DFT results

CuHSe (space group Ama2, orthorhombic) was studied in r²SCAN, where its E_f equals 0.0 eV/atom.
AlAsGaN (space group Pmm2, orthorhombic) (Pmm2 ordered phase, 44% dissimilar pairs) was studied in PET-OMAD-S (machine-learned potential), where its E_f equals -0.4 eV/atom.
Within vdW-DF-cx, O6Ru2Sr (space group P-31m, trigonal) is found to have an E_f of -1.7 eV/atom.
Within r²SCAN, FeHf2N (space group R-3m, rhombohedral) is found to have an E_f of -0.9 eV/atom.